Simulation summary

Calculations on a 2D sheet of molybdenum diselenide with DFT (r2SCAN) yield a minimum optical phonon frequency ω<sub>min</sub> at the Γ point (imaginary modes negative) of 166.7 cm-1.
With DFT (PBE), we obtain for PtPdSi (space group F-43m) (-1.5% axial strain in the [001] direction) a minimum optical phonon frequency ω<sub>min</sub> at the Γ point (imaginary modes negative) of 163.0 cm-1.
With MACE-MPA-0 (machine-learned potential), we obtain for ordered Zr<sub>0.25</sub>Ti<sub>0.75</sub>Si (space group Pm) a minimum optical phonon frequency ω<sub>min</sub> at the Γ point (imaginary modes negative) of 129.1 cm-1.
Calculations on HfNbCN (space group P-6m2) with DFT (PBEsol) yield a minimum optical phonon frequency ω<sub>min</sub> at the Γ point (imaginary modes negative) of 185.3 cm-1.